Relaxed structures from a DFT study of Al(CH3)3 adsorbed on Rh(211) precovered with 1.7 acac per nm²

They can include metastable forms and reference structures, such as a clean host or a free molecule. Learned potentials proposed many of the starting structures, and made any amorphous part.

A slab (AlC18H30O6Rh120), relaxed in rev-vdW-DF2 with the first 60 atoms held:
175
Lattice="13.4753 0 0 -2.6951 13.2031 0 0 0 30" pbc="T T F"
Rh 6.738 0 6
Rh -0.27 1.32 6
Rh 6.199 2.641 6
Rh -0.808 3.961 6
Rh 5.66 5.281 6
Rh -1.347 6.601 6
Rh 5.121 7.922 6
Rh -1.887 9.242 6
Rh 4.582 10.562 6
Rh -2.426 11.883 6
Rh 2.156 0.44 6.778
Rh 8.624 1.76 6.778
Rh 1.617 3.081 6.778
Rh 8.085 4.401 6.778
Rh 1.078 5.721 6.778
Rh 7.546 7.042 6.778
Rh 0.539 8.362 6.778
Rh 7.007 9.682 6.778
Rh 0 11.002 6.778
Rh 6.468 12.323 6.778
Rh 11.05 0.88 7.556
Rh 4.043 2.2 7.556
Rh 10.511 3.521 7.556
Rh 3.504 4.841 7.556
Rh 9.972 6.161 7.556
Rh 2.965 7.482 7.556
Rh 9.433 8.802 7.556
Rh 2.426 10.122 7.556
Rh 8.894 11.443 7.556
Rh 1.887 12.763 7.556
Rh 0 0 8.334
Rh 6.468 1.32 8.334
Rh -0.539 2.641 8.334
Rh 5.929 3.961 8.334
Rh -1.078 5.281 8.334
Rh 5.39 6.601 8.334
Rh -1.617 7.922 8.334
Rh 4.851 9.242 8.334
Rh -2.156 10.562 8.334
Rh 4.312 11.883 8.334
Rh 8.894 0.44 9.112
Rh 1.887 1.76 9.112
Rh 8.355 3.081 9.112
Rh 1.347 4.401 9.112
Rh 7.816 5.721 9.112
Rh 0.808 7.042 9.112
Rh 7.277 8.362 9.112
Rh 0.27 9.682 9.112
Rh 6.738 11.002 9.112
Rh -0.269 12.323 9.112
Rh 4.312 0.88 9.89
Rh 10.78 2.2 9.89
Rh 3.773 3.521 9.89
Rh 10.241 4.841 9.89
Rh 3.234 6.161 9.89
Rh 9.702 7.482 9.89
Rh 2.695 8.802 9.89
Rh 9.163 10.122 9.89
Rh 2.156 11.443 9.89
Rh 8.624 12.763 9.89
Rh 6.182 2.637 10.645
Rh 12.112 6.597 10.646
Rh 5.099 7.918 10.649
Rh 11.568 9.239 10.648
Rh 4.032 13.198 10.646
Rh 13.185 1.314 10.655
Rh 12.638 3.957 10.656
Rh 5.635 5.281 10.652
Rh 4.56 10.557 10.656
Rh 11.023 11.883 10.658
Rh 2.133 0.438 11.395
Rh 8.615 1.75 11.414
Rh 1.583 3.073 11.402
Rh 8.064 4.394 11.394
Rh 1.049 5.71 11.405
Rh 7.522 7.041 11.391
Rh 0.524 8.363 11.393
Rh 6.98 9.683 11.396
Rh -0.03 11 11.396
Rh 6.442 12.324 11.429
Rh 11.048 0.874 12.204
Rh 4.038 2.199 12.204
Rh 10.514 3.536 12.24
Rh 3.508 4.809 12.22
Rh 9.976 6.169 12.184
Rh 2.964 7.479 12.185
Rh 9.428 8.81 12.211
Rh 2.425 10.155 12.213
Rh 8.897 11.434 12.243
Rh 1.89 12.773 12.177
Rh 0.019 0.008 13.041
Rh 6.49 1.333 12.986
Rh 12.933 2.646 13.026
Rh 5.935 3.96 13.008
Rh 12.388 5.288 13.037
Rh 5.394 6.601 13.041
Rh -1.584 7.933 12.995
Rh 4.843 9.235 13.035
Rh -2.149 10.566 13.012
Rh 4.301 11.883 13.023
Rh 1.862 1.764 13.693
Rh 8.349 3.101 13.682
Rh 1.334 4.401 13.702
Rh 7.785 5.723 13.67
Rh 0.797 7.041 13.696
Rh 7.241 8.356 13.686
Rh 0.279 9.688 13.695
Rh 6.712 10.962 13.688
Rh -0.289 12.32 13.682
Rh 8.869 0.45 13.762
Rh 4.325 0.868 14.434
Rh 3.172 6.167 14.417
Rh 9.714 7.477 14.438
Rh 2.65 8.77 14.419
Rh 10.778 2.201 14.453
Rh 3.764 3.502 14.489
Rh 10.179 4.862 14.504
Rh 9.147 10.088 14.488
Rh 2.117 11.438 14.511
Rh 8.565 12.743 14.489
O 8.358 0.194 15.828
H 7.066 3.031 16.168
H -0.946 9.346 16.239
H 6.22 0.826 16.336
H -1.887 10.867 16.329
C 5.17 1.141 16.369
O 10.822 1.841 16.424
O 9.783 5.384 16.421
H 11.499 7.25 16.444
C 10.48 7.653 16.421
O 1.972 12.023 16.444
C 4.206 0.072 16.514
C 11.339 0.633 16.52
H -0.07 1.214 16.503
C 4.962 2.576 16.489
H 6.008 4.456 16.468
C 9.424 6.662 16.503
C 10.384 9.093 16.511
C 6.379 12.625 16.527
C 7.834 12.626 16.517
O 3.801 3.151 16.559
H 7.301 6.351 16.572
O 9.271 9.761 16.574
C 6.195 3.408 16.731
C -1.802 9.845 16.721
H -0.564 12.773 16.666
H 8.293 11.771 17.022
C 12.736 0.564 17.085
H 2.507 1.275 17.1
C 8.07 6.934 17.1
H 7.819 8 17.06
H 10.431 12.741 17.084
C 2.856 0.237 17.154
H 4.614 11.6 17.208
H 6.152 10.669 17.369
C 5.684 11.664 17.448
H 6.45 3.351 17.805
H -1.598 9.896 17.807
H 12.717 0.943 18.122
H 8.087 6.603 18.154
H 0.238 13.138 18.214
H 5.811 11.995 18.493
H 10.127 8.477 19.466
H 7.264 10.843 20.404
H 8.965 7.674 20.527
C 9.848 8.332 20.525
H 10.682 7.784 20.99
Al 9.511 10.08 21.358
C 7.668 10.761 21.429
H -2.445 12.147 21.423
H -1.487 10.718 21.869
H 7.574 11.749 21.902
H 6.995 10.068 21.96
C 11.004 11.195 21.981
H 10.888 11.475 23.042

A slab (AlC18H30O6Rh120), relaxed in rev-vdW-DF2 with the first 60 atoms held:
175
Lattice="13.4753 0 0 -2.6951 13.2031 0 0 0 30" pbc="T T F"
Rh 6.738 0 6
Rh -0.27 1.32 6
Rh 6.199 2.641 6
Rh -0.808 3.961 6
Rh 5.66 5.281 6
Rh -1.347 6.601 6
Rh 5.121 7.922 6
Rh -1.887 9.242 6
Rh 4.582 10.562 6
Rh -2.426 11.883 6
Rh 2.156 0.44 6.778
Rh 8.624 1.76 6.778
Rh 1.617 3.081 6.778
Rh 8.085 4.401 6.778
Rh 1.078 5.721 6.778
Rh 7.546 7.042 6.778
Rh 0.539 8.362 6.778
Rh 7.007 9.682 6.778
Rh 0 11.002 6.778
Rh 6.468 12.323 6.778
Rh 11.05 0.88 7.556
Rh 4.043 2.2 7.556
Rh 10.511 3.521 7.556
Rh 3.504 4.841 7.556
Rh 9.972 6.161 7.556
Rh 2.965 7.482 7.556
Rh 9.433 8.802 7.556
Rh 2.426 10.122 7.556
Rh 8.894 11.443 7.556
Rh 1.887 12.763 7.556
Rh 0 0 8.334
Rh 6.468 1.32 8.334
Rh -0.539 2.641 8.334
Rh 5.929 3.961 8.334
Rh -1.078 5.281 8.334
Rh 5.39 6.601 8.334
Rh -1.617 7.922 8.334
Rh 4.851 9.242 8.334
Rh -2.156 10.562 8.334
Rh 4.312 11.883 8.334
Rh 8.894 0.44 9.112
Rh 1.887 1.76 9.112
Rh 8.355 3.081 9.112
Rh 1.347 4.401 9.112
Rh 7.816 5.721 9.112
Rh 0.808 7.042 9.112
Rh 7.277 8.362 9.112
Rh 0.27 9.682 9.112
Rh 6.738 11.002 9.112
Rh -0.269 12.323 9.112
Rh 4.312 0.88 9.89
Rh 10.78 2.2 9.89
Rh 3.773 3.521 9.89
Rh 10.241 4.841 9.89
Rh 3.234 6.161 9.89
Rh 9.702 7.482 9.89
Rh 2.695 8.802 9.89
Rh 9.163 10.122 9.89
Rh 2.156 11.443 9.89
Rh 8.624 12.763 9.89
Rh 6.183 2.637 10.644
Rh 12.112 6.597 10.646
Rh 5.098 7.917 10.65
Rh 11.568 9.239 10.647
Rh 4.032 13.198 10.646
Rh 13.185 1.314 10.654
Rh 12.638 3.957 10.655
Rh 5.635 5.281 10.652
Rh 4.56 10.557 10.656
Rh 11.023 11.882 10.657
Rh 2.133 0.438 11.394
Rh 8.615 1.75 11.414
Rh 1.584 3.073 11.401
Rh 8.066 4.394 11.393
Rh 1.048 5.71 11.405
Rh 7.522 7.041 11.391
Rh 0.523 8.363 11.393
Rh 6.979 9.683 11.396
Rh -0.029 11 11.396
Rh 6.443 12.325 11.43
Rh 11.047 0.873 12.204
Rh 4.038 2.2 12.203
Rh 10.514 3.535 12.239
Rh 3.509 4.808 12.221
Rh 9.977 6.169 12.183
Rh 2.964 7.478 12.185
Rh 9.427 8.81 12.21
Rh 2.426 10.156 12.214
Rh 8.896 11.433 12.244
Rh 1.89 12.772 12.178
Rh 0.02 0.007 13.039
Rh 6.49 1.333 12.986
Rh 12.934 2.644 13.027
Rh 5.937 3.959 13.007
Rh 12.387 5.288 13.035
Rh 5.394 6.601 13.042
Rh -1.583 7.933 12.995
Rh 4.842 9.235 13.038
Rh -2.15 10.564 13.012
Rh 4.302 11.884 13.021
Rh 1.861 1.764 13.692
Rh 8.349 3.102 13.683
Rh 1.331 4.401 13.701
Rh 7.787 5.723 13.669
Rh 0.797 7.041 13.695
Rh 7.241 8.356 13.685
Rh 0.28 9.689 13.695
Rh 6.709 10.963 13.686
Rh -0.289 12.317 13.682
Rh 8.87 0.451 13.765
Rh 4.321 0.868 14.432
Rh 3.17 6.168 14.416
Rh 9.715 7.477 14.438
Rh 2.647 8.77 14.419
Rh 10.784 2.202 14.453
Rh 3.764 3.501 14.489
Rh 10.18 4.863 14.506
Rh 9.147 10.09 14.485
Rh 2.118 11.439 14.513
Rh 8.565 12.743 14.489
O 8.35 0.184 15.82
H 7.004 3.119 16.162
H 6.207 0.872 16.335
H -0.984 9.379 16.288
H -1.945 10.889 16.277
C 5.152 1.169 16.365
O 10.828 1.84 16.424
O 9.808 5.389 16.427
H 11.49 7.285 16.45
C 10.464 7.669 16.424
O 1.997 12.04 16.444
C 4.207 0.082 16.509
C 11.338 0.628 16.521
H -0.067 1.195 16.503
C 4.917 2.601 16.488
H 5.917 4.504 16.529
H 7.305 6.334 16.521
C 9.426 6.662 16.503
C 10.341 9.109 16.505
C 6.375 12.633 16.534
C 7.83 12.624 16.514
O 3.744 3.152 16.558
O 9.216 9.756 16.567
C -1.861 9.887 16.719
H -0.546 12.723 16.673
C 6.132 3.452 16.751
H 8.284 11.769 17.023
C 2.851 0.224 17.142
C 12.734 0.553 17.088
H 2.471 1.249 17.057
C 8.059 6.908 17.08
H 7.8 7.973 17.064
H 10.422 12.728 17.095
H 6.053 10.665 17.286
H 4.598 11.721 17.331
C 5.684 11.687 17.474
H 6.403 3.36 17.818
H -1.698 9.998 17.806
H 12.719 0.937 18.123
H 8.055 6.549 18.124
H 0.236 13.16 18.212
H 5.943 11.929 18.517
H 9.167 9.54 19.384
H 10.146 8.115 19.763
H -2.3 12.079 19.81
H -0.794 11.177 20.01
C 9.6 8.963 20.218
C -1.69 11.534 20.55
H 8.769 8.52 20.792
Al 10.825 10.01 21.348
H -1.334 12.259 21.298
C 11.142 9.466 23.209
H 11.475 8.414 23.252
H -1.574 10.077 23.721
H 10.218 9.513 23.81
